DFT results

[r2SCAN] MgO (Fm-3m): calculated band gap = 5.73 eV [experiment: band gap = 8.0 eV (rock-salt, approximate value)]
[PBEsol] ordered Hf0.25Zr0.5Ti0.25O2 (I-42m, No. 121) (remark: doubtful: the cell is unstable against strain in DFT): elastic constant C11 = 408.2 GPa, elastic constant C12 = 161.2 GPa, elastic constant C13 = 97.82 GPa, elastic constant C33 = 321.2 GPa, elastic constant C44 = 24.48 GPa
[PBEsol] Li3Ag2F5 (Immm), -1.6% biaxial strain in the (001) plane: mean electron mass = 0.90 electron masses
[PET-MAD-S 1.6 (machine-learned potential)] Al8Cu3Ru (C222, No. 21), +2% (010) biaxial strain: energy relative to the unstrained cell = 5.952 meV/atom, mean in-plane stress, positive in tension = 3.180 GPa
[r2SCAN] Mn2O8SSe (Amm2, No. 38), +1% (001) biaxial strain: lattice constant a = 6.852 Å, lattice constant b = 5.498 Å, lattice constant c = 8.095 Å, density = 3.800 g/cm³, mean distance to the nearest neighbour = 1.650 Å, shortest distance from Se to its first shell of neighbours = 1.638 Å
[rev-vdW-DF2] CdMg5S6 (Cmm2): calculated band gap = 0.28 eV
[PBEsol] CdCoBr4, sheet: largest spin moment on one atom = 2.401 μB
[PBE] RuNiAl2 (P4/mmm), +1.6% uniaxial strain along [001]: calculated band gap = 0.00 eV
[PBEsol] Bi2O6SiZn (R3, No. 146): energy of formation = -1.76 eV per atom
[PBEsol] ordered Cd0.5Mg0.5S (P3m1, No. 156): density = 3.523 g/cm³, mean distance to the nearest neighbour = 2.474 Å, lattice constant a = 4.079 Å, lattice constant c = 13.14 Å, mean distance from the Mg site to its 4 nearest neighbours = 2.459 Å
[r2SCAN+D3(BJ)] InGa3Se4 (P3m1) (remark: doubtful: it includes the strain energy of another functional's geometry): energy of formation = -0.66 eV per atom
[SevenNet-0 (machine-learned potential)] La2NiIn5Ga5 (I-4m2), -0.8% biaxial strain in the (001) plane: energy relative to the unstrained cell = 0.571 meV/atom, mean in-plane stress, positive in tension = -0.487 GPa
[non-SCC DFTB (tight binding)] α-cristobalite SiO2 (P41212), +2.4% uniaxial strain along [100]: energy relative to the unstrained cell = 1.720 meV/atom, uniaxial stress, positive in tension = 1.723 GPa
[PBEsol] alumina (R-3, No. 148), -4.5% (0001) biaxial strain: energy relative to the unstrained cell = 66.57 meV/atom, mean in-plane stress, positive in tension = -28.10 GPa
[EAM (force field)] Co2PtPd (Cmmm), +1% uniaxial strain along [001]: uniaxial stress, positive in tension = 1.655 GPa
[MACE-MPA-0 (machine-learned potential)] ordered Sn0.2Si0.8 (R3m, No. 160), (0001) plane strained biaxially by +1.5%, remaining dimensions unchanged: energy relative to the unstrained cell = 5.573 meV/atom, mean in-plane stress, positive in tension = 2.493 GPa